{"compound": "V9Cu", "space_group": "Cmmm, No. 65", "system": "(010) surface, 5.9 Å film", "method": "HSE03", "remark": "doubtful: it includes the strain energy of another functional's geometry", "γ_surf [J/m^2]": 2.61}
{"compound": "MgZn2S2Se", "space_group": "Imm2, No. 44", "system": "(100) surface, 11.7 Å film", "method": "GGA-PBEsol", "γ_surf [J/m^2]": 0.47}
{"compound": "NiSnSb", "space_group": "Pmn21", "system": "(010) surface, 10.9 Å film", "method": "MACE-MPA-0 (machine-learned potential)", "γ_surf [J/m^2]": 1.02}
{"compound": "Fe4PtNi", "space_group": "Pmmm, No. 47", "system": "(110) surface, 6.2 Å film", "method": "PET-OMat-S (machine-learned potential)", "γ_surf [J/m^2]": 1.95}
{"compound": "Sc2Ni6B", "space_group": "Fm-3m", "system": "(111) surface, 4.3 Å film", "method": "HSE06 hybrid DFT", "remark": "doubtful: it includes the strain energy of another functional's geometry", "γ_surf [J/m^2]": 1.79}
{"compound": "Ti3Cu2Ga", "space_group": "P4/mmm, No. 123", "system": "(101) surface, 10.8 Å film", "method": "vdW-DF3-opt1", "remark": "doubtful: it includes the strain energy of another functional's geometry", "γ_surf [J/m^2]": 2.24}
{"compound": "PbTi2O5", "space_group": "Pmmn, No. 59", "system": "(100) surface, 7.4 Å film", "method": "SevenNet-l3i5 (machine-learned potential)", "γ_surf [J/m^2]": 0.57}
{"compound": "BaAu3Bi3", "space_group": "P63/m", "system": "(0001) surface, 12.0 Å film", "method": "GGA-PBEsol", "γ_surf [J/m^2]": 0.53}
{"compound": "SrNiSi3", "space_group": "I4mm, No. 107", "system": "(100) surface, 6.2 Å film", "method": "HSE06 hybrid DFT", "remark": "doubtful: it includes the strain energy of another functional's geometry", "γ_surf [J/m^2]": 1.01}
{"compound": "YAgSe2", "space_group": "P-421m, No. 113", "system": "(100) surface, 16.6 Å film", "method": "r2SCAN meta-GGA", "γ_surf [J/m^2]": 0.56}
{"compound": "ThPt2", "space_group": "I4/mmm, No. 139", "system": "(100) surface, 6.2 Å film", "method": "PET-OMat-S (machine-learned potential)", "γ_surf [J/m^2]": 1.44}
{"compound": "Ba2SnTe3", "space_group": "P-3m1", "system": "(11-20) surface, 4.8 Å film", "method": "DFT-LDA", "remark": "doubtful: it includes the strain energy of another functional's geometry", "γ_surf [J/m^2]": 0.44}
{"compound": "Pd8Te", "space_group": "I4/mmm, No. 139", "system": "(100) surface, 8.3 Å film", "method": "HISS", "remark": "doubtful: it includes the strain energy of another functional's geometry", "γ_surf [J/m^2]": 1.39}
{"compound": "La2NiGa6", "space_group": "Fm-3m, No. 225", "system": "(110) surface, 6.2 Å film", "method": "r2SCAN meta-GGA", "γ_surf [J/m^2]": 1.09}
{"compound": "Sr2CuGaO3S", "space_group": "P4/nmm, No. 129", "system": "(100) surface, 7.7 Å film", "method": "HSE06 hybrid DFT", "remark": "doubtful: it includes the strain energy of another functional's geometry", "γ_surf [J/m^2]": 0.88}
{"compound": "rock-salt scandium monoselenide", "system": "(110) surface, 3.8 Å film", "method": "PET-MAD-S 1.6 (machine-learned potential)", "γ_surf [J/m^2]": 0.88}
{"compound": "MnGaGe", "space_group": "I4/mmm", "system": "(001) surface, 11.5 Å film", "method": "HSE06 hybrid DFT", "remark": "doubtful: it includes the strain energy of another functional's geometry", "γ_surf [J/m^2]": 0.63}
{"compound": "ScBN2", "space_group": "P3m1, No. 156", "system": "(11-20) surface, 6.1 Å film", "method": "vdW-DF-cx", "remark": "doubtful: it includes the strain energy of another functional's geometry", "γ_surf [J/m^2]": -0.42}
{"compound": "Y3Au4Ga2", "space_group": "C2/m, No. 12", "system": "(110) surface, 8.2 Å film", "method": "optB88-vdW", "remark": "doubtful: it includes the strain energy of another functional's geometry", "γ_surf [J/m^2]": 1.44}
{"compound": "Ni8P", "space_group": "I4/mmm, No. 139", "system": "(110) surface, 10.3 Å film", "method": "HSE12s", "remark": "doubtful: it includes the strain energy of another functional's geometry", "γ_surf [J/m^2]": 0.64}
{"compound": "Mg4AlSn", "space_group": "P4/mmm, No. 123", "system": "(101) surface, 3.9 Å film", "method": "MS-B86bl", "remark": "doubtful: it includes the strain energy of another functional's geometry", "γ_surf [J/m^2]": 0.56}
{"compound": "Sr2PtIn6", "space_group": "P-3m1, No. 164", "system": "(10-10) surface, 5.7 Å film", "method": "HSEsol", "remark": "doubtful: it includes the strain energy of another functional's geometry", "γ_surf [J/m^2]": 0.57}
{"compound": "PdNiSb", "space_group": "F-43m, No. 216", "system": "(110) surface, 10.4 Å film", "method": "r2SCAN meta-GGA", "γ_surf [J/m^2]": 1.17}
{"compound": "RbSb2", "space_group": "C2/m", "system": "(110) surface, 8.0 Å film", "method": "r2SCAN meta-GGA", "γ_surf [J/m^2]": 0.33}